Calculated properties

amorphous SiO2 with 4.1 F per nm², etch step (*O)SiF3 + CF3(g) → *O• + SiF3(CF3)(g) (CF3• breaking the last Si-O back bond, from the Si side; once the site has reacted with 2 HF), at a site where one Si atom starts bonded to F at 1.56, F at 1.57, F at 1.57, O at 1.60 Å, 1.45 nm² cell by RPBE//r²SCAN+rVV10 (remark: r2SCAN+rVV10 missed its lab check on barriers; a lower path may exist; one patch of a glass that a learned potential made; one site of one small amorphous model; semilocal DFT tends to lower or remove radicals' barriers; the surface is metastable, as it has a lower form) → barrier height measured from the adsorbed state 2.74 eV, ETS − E_separated reactants 3.12 eV